DFT results

Within r2SCAN+rVV10, LiBH₄ in F4̄3m, No. 216 is found to have a formation energy from the elements of -0.3 eV atom⁻¹. Experiment gives LiBH4 (Pnma) a formation enthalpy of -44.6 kcal/mol (single crystal, 298 K). Within GW (G0W0 from r2SCAN), SrNa₄Sb₂ in R3̄m, No. 166 (start: r²SCAN) is found to have a calculated E_g of 1.8 eV. Within r2SCAN+rVV10, Cs2PdSe2 in Ibam is found to have a ρ of 5.06 g/cm^3, a decomposition energy (negative if stable) of 219 meV atom⁻¹, an atomization energy per atom of 3.14 eV atom⁻¹ and a density of states at the Fermi level of 0.45 per eV per atom. Ca3In2P4 in Pnnm was studied in a learned potential, harmonic, on a structure that the potential relaxed and DFT didn't, where its lowest Γ-point optical phonon frequency from a machine-learned potential (negative if imaginary) equals 45 1/cm, its highest Γ-point phonon frequency without LO-TO splitting (machine-learning potential) equals 345 1/cm, its minimum phonon frequency over cell-doubling q-points with a machine-learned interatomic potential (negative values denote imaginary frequencies) equals 29 1/cm, its largest imaginary phonon frequency from a machine-learning potential (given as negative, 0 if none) equals 0 1/cm, its highest phonon frequency from a machine-learned interatomic potential equals 362 1/cm and its average phonon frequency from a machine-learning interatomic potential equals 195 1/cm.